DFT results

gaseous Ru(CH3N(CH3)NH)F4; PW6B95-D3(BJ)//ωB97X-D3(BJ) (remark: the quartet is spin-contaminated, so the true gap may be twice this; spin-contaminated; a ground state's spin is unsure); energy of the quartet relative to the doublet 13.5 kJ/mol
gaseous Rh(NH2)3F3; PBE0-D3(BJ)//ωB97X-D3(BJ) (remark: spin-contaminated); energy of the quartet relative to the doublet 10.4 kJ/mol